HSE gives HfVSn₂O₈ (Immm, orthorhombic) a density of 7.100 g/cm³, a mean distance to the nearest neighbour of 1.986 Å, a lattice constant a of 6.266 Å, a lattice constant b of 6.654 Å, a lattice constant c of 6.673 Å and a mean distance from V to its 6 nearest neighbours of 1.956 Å.
r²SCAN predicts that Nb2MoSi (P42/mmc) has a density of 8.128 g/cm³, a mean distance to the nearest neighbour of 2.577 Å, a lattice constant a of 5.014 Å, a lattice constant c of 5.036 Å and a mean distance from Nb to its 14 nearest neighbours of 2.919 Å.
GGA-PBEsol gives Al₆As₅P (Cm, monoclinic) a density of 3.492 g/cm³, a mean distance to the nearest neighbour of 2.422 Å, a lattice constant a of 6.913 Å, a lattice constant b of 11.97 Å, a lattice constant c of 6.913 Å and a β of the conventional cell of 109.5 °.
r²SCAN predicts that TiNb₃Ir₄Co₄ (Imm2, orthorhombic) has a density of 13.52 g/cm³, a mean distance to the nearest neighbour of 2.501 Å, a lattice constant a of 4.205 Å, a lattice constant b of 10.68 Å, a lattice constant c of 7.283 Å and a mean distance from Nb to its 11 nearest neighbours of 2.662 Å.